First-principles data

compound  symmetry  system  functional  remark  result
the aqueous oxidation of the Ge-Te bond of GeH2(OH)-TeGeH3 (a cluster model of GeTe) by Br2  -  3 further explicit waters, etchant at 1 mol/L, multistep oxidation  LC-ωPBE-D3(BJ)/SMD//B3LYP-D4  this method missed its lab check  Gibbs free energy barrier at 25 °C (largest rise from the reactants or any preceding minimum) 24.0 kJ/mol; log10 of the reaction rate per bond in 1/s from the Eyring equation at 25 °C with 1 M etchant 8.6
rhenium (Re)  #194  -  DFT-PBEsol  in r2SCAN the structure is unstable, or nearly so, even before it's strained  lattice parameter a 2.756 angstrom; cell parameter along the c axis 4.453 angstrom
luzonite Ga0.75Al0.25As  #215  chlorine interstitial (Cl_{i}), atomically ordered alloy, growth limit most favourable to defect formation, chlorine chemical potential of -1.96 eV measured from the element  r2SCAN with HSE06 band edges  a lower state may be missing; not checked against measurements  formation energy (charge +1, Fermi level at VBM) 2.88 eV; formation energy (charge 0, Fermi level at VBM) 4.08 eV; formation energy (charge -1, Fermi level at VBM) 4.81 eV; formation energy with the Fermi level at midgap 3.71 eV
Si(100)-(2×1) surface made up of H–Si–Si–OH dimers with all OH groups on one side of the row  -  band of the Si-O stretch of O bonded to Mo and Si (mixed with the Mo-O stretch of O bonded to Mo and Si; one mode per cell) at the reacting site after the step O-H* + MoO2Cl2 → O-MoO2Cl* + HCl, 1.2 nm² surface cell  rev-vdW-DF2  the product may have lower forms  mean bond length ⟨r⟩ of the stretching bonds 1.705 angstrom
the gas-phase ion-pair formation e⁻ + Zr(NMe2)3(SMe) → Zr(NMe2)2(SMe)⁺ + NMe2⁻ + e⁻  -  -  B2GP-PLYP-D3(BJ)//ωB97X-D3(BJ)  not checked against measurements  thermochemical threshold at 0 K 8.94 eV
interstitial carbon near the 4H-SiC(11-20)/SiO2 interface  -  1.3 Å into the amorphous SiO2 from interface 2, bonded to 1 C + 1 H + 1 O + 1 Si at charge +2, bonded to 1 O + 2 Si at charge -2  TASK  one site in one model; one charge is only metastable; the defect moves or rebonds away from this site; the same calculation in HSE06 missed its lab check  +1/0 CTL referenced to the 4H-SiC VBM -0.13 eV
gas-phase dissociative ionization e⁻ + TeCl(OtBu) → Te(OtBu) + Cl⁺ + 2 e⁻  -  -  r2SCAN-D4//ωB97X-D3(BJ)  not checked against measurements  thermochemical threshold at 0 K 15.79 eV
amorphous In-Zn mixed oxide with a molar In-to-Zn ratio of 1:5  -  O atom (bonded to 2 In and 2 Zn; 3.10 Å from the defect) at an O vacancy (charge +2; the missing O was bonded to 2 In and 2 Zn; nearest metals In at 2.4 Å, In at 2.5 Å, Zn at 2.6 Å, Zn at 2.6 Å and Zn at 3.4 Å)  HSE06 on r2SCAN geometries  such values missed their lab check; a learned potential made the glass  ¹⁷O quadrupole coupling constant (C_Q) 2.81 MHz
clean (110) surface of AlAs  -  reaction GeH4(g) → GeH3* + H* (dissociative adsorption; GeH3 goes to the Al atom and H to the As atom) at two bonded surface atoms (bare Al and bare As), cell area 1.36 nm²  r2SCAN+rVV10  its k-points omit Γ, so the gap may be too wide  position of the slab's highest filled level on the vacuum scale prior to the reaction step -5.81 eV; lowest unoccupied orbital energy of the unreacted slab on the vacuum scale -3.96 eV
C2H5 on acac-precovered Rh(111) (1.9 acac/nm²)  -  1.57 nm² cell, acac: acetylacetonate  r2SCAN+rVV10//rev-vdW-DF2  the same calculation in rev-vdW-DF2 missed its lab check on clean surfaces; the slab's lower magnetic state isn't used; the clean surface's cell may differ in width  ΔΔE_ads vs. clean surface (positive = weaker binding) -0.05 eV
hydroxyl-covered monoclinic ZrO2(-111) with a bridging OH density of 4.5 × 10¹⁴ cm⁻²  -  C atom (bonded to 2 H, C and Ga; C-C 1.52 Å, C-Ga 2.03 Å) of intact adsorbed GaEt3, 0.75 nm⁻² coverage  HSE06 ΔSCF on r2SCAN+rVV10 geometries  not checked against measurements; a bond of the surface opens  core-level C 1s binding-energy shift relative to C bonded to 2 H, C and Ga in gaseous GaEt3 -1.13 eV
α-quartz SiO2(0001) with 9.7 geminal silanols per nm²  -  ordered monolayer of the aminosilane C11H19NSi (O-H* + R-SiMe2(NMe2) → O-SiMe2R* + HNMe2, R = benzyl), 2.44 molecules per nm², 2 per cell  rev-vdW-DF2  this kind of calculation missed its lab check  d_SAM (top uncoated-surface atom to top adsorbate atom, excl. H) 5.9 angstrom
monoclinic hafnium dioxide  #14  vacancy-titanium pair (V_{O}–Ti_{Hf}), at the O site with 3 Hf neighbors (average distance 2.08 Å), spin moment 1 μB in the +1 charge state and 2 μB in the 0 charge state  DD-r2SCAN  such values missed their lab check  full width at half maximum of the emission band at 0 K for electron capture at charge +1 0.50 eV
the reaction SiHOC(CH3)(CHC(CH3)(O))* → acac* + SiH* on Pt(111)  -  acac: acetylacetonate  harmonic transition-state theory on r2SCAN+rVV10//rev-vdW-DF2  the same calculation in rev-vdW-DF2 missed its lab check on barriers  200 °C forward rate constant, log10(k/s⁻¹) 2.8; 300 °C forward rate constant, log10(k/s⁻¹) 4.7; 400 °C forward rate constant, log10(k/s⁻¹) 6.1; log10 of the site-normalized backward rate constant in s⁻¹ at unit coverages, 300 °C 10.0
Si-doped Zn2SnO4 (P4122), 6.25% Si_Zn, 1.5×10²¹ cm⁻³  -  periodic supercell, dopant charge state q = 0, site next to 4 O, undoped r2SCAN cell parameters, site point group 2, SOC not included  DFT-r2SCAN  not checked against measurements; another form is close in energy, and other methods may prefer it  free-electron-to-donor ratio n/ND 2
EtSH adsorbed on fluorinated rutile GeO2(110), with 5.6 terminal F and 5.6 bridging F per nm²  -  adsorbed as the whole molecule, 0.93 per square nanometre  rev-vdW-DF2//r2SCAN+rVV10  not checked against measurements; the gap nearly closes, so it's sensitive to the cell and method; depends on the slab's thickness  adsorption energy, negative when adsorption is favourable -0.56 eV
SiBrI2/MoSi2(110) (tetragonal phase, Mo/Si-terminated)  -  -  rev-vdW-DF2  some starts fell apart, so it may be short-lived  nearest-neighbour Si_ads–Mo_surf distance 2.47 angstrom; shortest silicon-silicon bond from adsorbate to surface 2.83 angstrom; nearest-neighbour I_ads–Mo_surf distance 2.86 angstrom; Br–Si bond distance in the adsorbate 2.27 angstrom; longest intra-adsorbate Si-I bond length 2.86 angstrom
amorphous In-Ga-Zn-O (In:Ga:Zn = 2:1:3)  -  O atom (bonded to 2 In and 2 Zn; 3.05 Å from the defect) at an O vacancy holding one H (charge +1; as H on metal; the missing O was bonded to 4 In; nearest metals In at 2.1 Å, In at 2.2 Å, In at 2.4 Å, In at 2.7 Å and Zn at 3.0 Å)  DFT-r2SCAN  such values missed their lab check; a learned potential made the glass; the sign means little, as η is near 1  ¹⁷O quadrupole coupling constant (C_Q) 2.56 MHz; EFG tensor asymmetry 0.92
α-aluminium oxide  #167  yttrium-carbon pair (Y_{Al}–C_{O}), charge +3, C1 symmetry, local vibrational mode: the 2nd highest of 2, mainly a stretch of O-C  RPBE at r2SCAN's lattice  its lab check passed, but had no case like this  harm. freq. 931 cm-1
bare Ru(0001)  -  band of the Ru-F stretch of F bonded to Ru and W (mixed with the Ru-W stretch of W bonded to four F and three Ru; one mode per cell) at the reacting site before the step WF4* → WF3* + F* (earlier: WF6 dissociates at its bond to F, then the fragment gives F to the face), 1.0 nm² cell  r2SCAN+rVV10  not checked against measurements  IR intensity per cell from the dynamic dipole normal to the surface 6.6 km/mol
Si(OEt)4 adsorbed on bare wurtzite ZnO(10-10)  -  adsorbed as the whole molecule, 0.54 per square nanometre  r2SCAN+rVV10  -  shortest interfacial O-Zn bond, adsorbate O to substrate Zn 1.93 angstrom; shortest interfacial Si-O bond, adsorbate Si to substrate O 1.70 angstrom; maximum change in Si–O bond length upon adsorption 0.219 angstrom; maximum change in C–O bond length upon adsorption 0.015 angstrom; maximum change in C–H bond length upon adsorption 0.011 angstrom
TiC  Fm-3m  Cd migration by the vacancy mechanism, on Ti's site, paired with a vacancy of Ti  RPBE on r2SCAN geometries  the same calculation in r2SCAN missed its lab check; a lower path may be missing  diffusion activation energy at constant vacancy concentration 1.94 eV
a-InGaZnO4 (cooling rate 3 K/ps)  -  Zn atom (with a share of the trapped electrons; neighbours O at 1.98, 2.01 and 2.08 Å; nearest metal Ga at 2.50 Å; 1.42 Å from the defect) at an O vacancy with one H 2.4 Å away (charge -1; as H on metal; the missing O was bonded to 2 Ga and 1 Zn; the metals nearest to the vacant site are Zn at 1.4 Å, Ga at 1.4 Å, Ga at 2.0 Å, Zn at 3.4 Å and Zn at 3.7 Å)  r2SCAN ΔSCF  not checked against measurements; a learned potential made the glass; it may ionize in a larger cell; metals trap two of the electrons, and in HSE06 such forms are almost never as stable as charge +1; without the cell's charged background, about 0.2 eV higher per unit of positive charge  zinc 2p core-level binding energy minus its mean value in the film without defects -0.35 eV
β-Si3N4(0001) with F and NH coverages of 6.0 and 6.0 nm⁻²  -  etch step (*N)2SiF2 + HF(g) + HF(g) → (*N)SiF3 + *NH + HF(g) (HF breaking the Si-N back bond, with a second HF as the proton's relay; once the site has reacted with 1 HF; the site also has a dative bond to *NH2), cell area 1.50 nm²  transition-state theory on rev-vdW-DF2//r2SCAN+rVV10  r2SCAN+rVV10 missed its lab check on barriers; a higher saddle may lie on the way; a lower path may exist  base-10 logarithm of the first-order rate constant in s⁻¹ for reaction of the adsorbed reactant at 25 °C -13.9; base-10 logarithm of the first-order rate constant in s⁻¹ for reaction of the adsorbed reactant at 250 °C -2.9; base-10 logarithm of the first-order rate constant in s⁻¹ for reaction of the adsorbed reactant at 600 °C 2.9